YTi₂AlN₄ (P-42m, tetragonal) / GGA-PBEsol / density 4.337 g/cm³ / mean nearest-neighbour (NN) spacing 1.989 Å / a-axis lattice constant 4.679 Å / cell length c 4.681 Å / average distance d_avg from Y to the 4 nearest atoms 2.212 Å / average distance d_avg from Ti to the 4 nearest atoms 1.986 Å
gallium arsenide / GGA-PBE (remark: doubtful) / density 5.057 g/cm³; vs experiment: density 5.32 g/cm³ (zincblende, 300 K)
Pt4SiGe (Cmmm) / GGA-PBE / density 14.84 g/cm³ / mean nearest-neighbour (NN) spacing 2.513 Å / average distance d_avg from Si to the 8 nearest atoms 2.507 Å / average distance d_avg from Ge to the 8 nearest atoms 2.544 Å
Hf2ZrSnO8 (I-42m) / GGA-PBEsol / density 8.671 g/cm³ / mean nearest-neighbour (NN) spacing 2.033 Å / a-axis lattice constant 5.053 Å / cell length c 10.42 Å / average distance d_avg from Zr to the 4 nearest atoms 2.145 Å / average distance d_avg from Sn to the 4 nearest atoms 1.987 Å